According to r²SCAN, Sc$_2$MoO$_5$ in Pnnm has a mass per unit volume of 4.34 g/cm^3, a signed distance to the hull of all other phases (positive above) of 76 meV per atom and a cohesive energy per atom of 6.61 eV/atom.
According to r2SCAN+rVV10, Si$_4$ON$_5$H in Cm has a shear modulus of 100 GPa and a modulus of elasticity of 237 GPa.
According to r2SCAN+DMFT at 600 K with a fixed double counting, paramagnetic, Co$_3$Se$_4$ in C2/c (double counting: fixed, bands: r2scan, kelvin: 600) has a gap in the paramagnetic DMFT spectral function of 0.0 eV, a largest long-lived local moment along one axis in paramagnetic DMFT of 0.88 Bohr magnetons and a maximum DMFT instantaneous local moment √⟨m_z²⟩ of 1.55 Bohr magnetons.
At the r2SCAN+U level, HfMoO$_4$ in P2$_1$/c shows a mass per unit volume of 8.77 g/cm^3 and a signed distance to the hull of all other phases (positive above) of 53 meV per atom.
At the r2SCAN+rVV10 level, LiMg$_3$Sb$_3$ in P2$_1$/m shows a magnetization M of 0.00 μB/atom.
According to r²SCAN, the (210) facet of cubic perovskite NaSbO$_3$ (remark: may be polar) has a surface formation energy of 1.42 J/m2.
According to r2SCAN+U+rVV10, NiSbO(PO$_4$) in P$\bar{1}$ has a calculated band gap E$_g$ of 2.96 eV.
According to r2SCAN+U, Y2FeRuO7 in Imma has a calculated band gap E$_g$ of 0.00 eV.
At the optB88-vdW level, CrVTe$_4$ in Pnma shows a cell volume per atom of 25.5 A^3/atom.
At the r²SCAN level, ZnAuF3 in P42/mmc shows a cell volume per atom of 17.1 A^3/atom.
According to r2SCAN+U, CoFeSc2AlO7 in P63mc has a bulk modulus K of 190 GPa.
At the r2SCAN+U level, CuMgNi$_2$O$_4$ in C2/m (remark: not an altermagnet) shows a maximum spin polarization of the current over all directions of 0.00 %, a maximum altermagnetic splitting ΔE$_{max}$ of 0.00 eV and an average altermagnetic (AM) splitting of opposite-spin bands of 0.000 eV.
According to r²SCAN, TaCo$_4$Ge$_4$ in P6$_3$mc has a mass per unit volume of 9.21 g/cm^3, a signed distance to the hull of all other phases (positive above) of 126 meV per atom, a cohesive energy per atom of 4.81 eV/atom and a DOS at the Fermi level of 0.19 per eV per atom.
According to r²SCAN, MgMn$_2$Rh$_2$P$_4$ in P2$_1$/m has a cell volume per atom of 14.8 A^3/atom.
At the r²SCAN level, Mn$_7$C$_3$ in P6$_3$mc shows a largest atom-resolved magnetic moment of 3.01 Bohr magnetons, a magnetization of 0.00 T, a spin polarization ratio at the Fermi energy (absolute value) of 0.00 % and a magnetic energy difference ΔE = E$_{other}$ − E$_{FM}$ (lowest-energy other order) of -141.5 meV per magnetic atom.
According to r2SCAN+rVV10, the (100) facet of chalcopyrite ZnGeAs$_2$ in I$\bar{4}$2d has a surface formation energy of 0.94 J/m2.